DFT results

## InGaV₂O₈ in C2/m
hybrid DFT (HSE06) results
calculated VBM–CBM gap: 4.8 eV

## Sr₃MgO in Pm-3m
hybrid DFT (HSE06) results
remark: doubtful: it includes the strain energy of another functional's geometry
ΔHf: -1.0 eV per atom